* amorphous InGaZnO4, O atom (bonded to 2 In and 2 Zn; 2.70 Å from the defect) at an O vacancy (charge 0; the missing O was bonded to 3 In and 1 Zn; nearest metals In at 1.7 Å, Zn at 1.7 Å, In at 2.3 Å, In at 2.6 Å and Ga at 3.6 Å): HSE06 on r²SCAN geometries (remark: such values missed their lab check; a learned potential made the glass; the sign means little, as η is near 1) ¹⁷O quadrupole coupling constant (C_Q) 2.34 MHz